Computed values

Q: What does optB88-vdW give for the (100) surface of Zr4IrGa (I422) (13.2 Å film)?
A: The work function is 3.57 eV.